Q: What does r2SCAN give for tetragonal ordered BaTe0.5Se0.5 (space group P4/mmm, No. 123)?
A: The formation energy referenced to the Pm-3m phases of BaTe and BaSe is 35.41 meV/atom.